Simulation summary

Cd2MoWO8 (space group I-4) / AM05 (remark: doubtful: it includes the strain energy of another functional's geometry) / formation energy: -1.76 eV per atom
SnAs2O7 (space group P63/m) / r2SCAN meta-GGA / formation energy: -1.46 eV per atom